Computed values

hfac (hexafluoroacetylacetonate) H-loss step Ir(hfac)(CO)2* → Ir(CF3C(O)CC(CF3)O)(CO)2* + H* on Ir(111) precovered with 7.4 Si per nm², 1.61 nm² cell, hfac: hexafluoroacetylacetonate / RPBE//rev-vdW-DF2 (remark: the surface itself rearranges) / activation barrier from the adsorbed reactant: 1.87 eV / energy of the transition state relative to the gas-phase reactant: 0.62 eV / energy of the transition state less that on the clean surface, both relative to the gas: -0.32 eV
reaction Al(N(CH3)2)2I* → Al(N(CH3)2)2* + I* on Al/Cu-terminated θ-CuAl2(101) / optB88-vdW//rev-vdW-DF2 (remark: the same calculation in rev-vdW-DF2 missed its lab check) / activation barrier from the adsorbed reactant: 0.56 eV / energy of the transition state relative to the gas-phase reactant: -2.04 eV
decomposition of CH3I* to CH3* and I* on the Sc/Si-terminated (010) surface of ScSi indexed with c < a < b / RPBE//rev-vdW-DF2 / activation barrier from the adsorbed reactant: 0.14 eV / energy of the transition state relative to the gas-phase reactant: -0.23 eV
NHNH(ads) → 2 NH(ads) on Rh(100) / RPBE//rev-vdW-DF2 / activation barrier from the adsorbed reactant: 0.84 eV / energy of the transition state relative to the gas-phase reactant: -1.27 eV
dissociation of adsorbed HfH(NH2)Cl into adsorbed Hf(NH2)Cl and H on the Hf/N-terminated HfN(100) surface / optB88-vdW//rev-vdW-DF2 (remark: the same calculation in rev-vdW-DF2 missed its lab check) / activation barrier from the adsorbed reactant: 0.69 eV
Co(CH2CHCH2)(CO)3* → Co(CO)3* + CH2CHCH2* on the (100) face of CoSi, Co/Si-terminated, with 5.1 CH3 nm⁻² preadsorbed, 1.56 nm² cell / r²SCAN+rVV10//rev-vdW-DF2 (remark: the same calculation in rev-vdW-DF2 missed its lab check on clean surfaces' barriers; the barrier may be too high, as the path starts above the reactants' lowest state; the slab's lower magnetic state isn't used) / activation barrier from the adsorbed reactant: 2.01 eV / energy of the transition state relative to the gas-phase reactant: 0.69 eV / energy of the transition state less that on the clean surface, both relative to the gas: 1.69 eV
the reaction TaCl5* → TaCl4* + Cl* on Al-terminated Al3Ta(110) precovered with 4.3 I per nm², 1.4 nm² cell / rev-vdW-DF2 (remark: this method missed its lab check on clean surfaces' barriers) / activation barrier from the adsorbed reactant: 0.56 eV
the reaction CH2C(O)CHC(CH2)O* → CH2C(O)CHC(CH)O* + H* on Al/Ru-terminated RuAl(110) / r²SCAN+rVV10//rev-vdW-DF2 (remark: the same calculation in rev-vdW-DF2 missed its lab check; the slab's lower magnetic state isn't used) / activation barrier from the adsorbed reactant: 0.21 eV
reaction Si3H8* → SiH3SiHSiH3* + H* on Si-terminated tetragonal MoSi2(112) precovered with 3.6 (Cp) per nm², 1.65 nm² cell / RPBE//rev-vdW-DF2 (remark: the barrier may be too high, as the path starts above the reactants' lowest state; the layer rearranges into a higher form than its reference, and a lower one may exist; the search may have missed a lower arrangement of the layer; the reactant is unbound in this method, so this means little) / activation barrier from the adsorbed reactant: 2.27 eV
reaction TiCpCl3* → Ti(cyclo[CCHCHCHCH])Cl3* + H* on Si-terminated C54-TiSi2(111) precovered with 17.6 Ti per nm², 1.36 nm² cell / r²SCAN+rVV10//rev-vdW-DF2 (remark: the same calculation in rev-vdW-DF2 missed its lab check on clean surfaces' barriers; the program warned about an electronic state; an adsorbed state may be short-lived; it may split as it lands; only an estimate, as no saddle converged; further bonds break past the saddle) / activation barrier from the adsorbed reactant: 0.49 eV
Al(CH3)Cl2(a) → AlCl2(a) + CH3(a) at the Al-terminated Ni2Al3(10-11) surface / optB88-vdW//rev-vdW-DF2 (remark: the same calculation in rev-vdW-DF2 missed its lab check) / activation barrier from the adsorbed reactant: 0.66 eV / energy of the transition state relative to the gas-phase reactant: -1.78 eV
reaction Ru(acac)2(CO)2* → Ru(acac)2(CO)* + CO* on Ru(10-15) precovered with 1.2 acac per nm², 1.69 nm² cell, acac: acetylacetonate / optB88-vdW//rev-vdW-DF2 (remark: the same calculation in rev-vdW-DF2 missed its lab check on clean surfaces' barriers) / activation barrier from the adsorbed reactant: 0.41 eV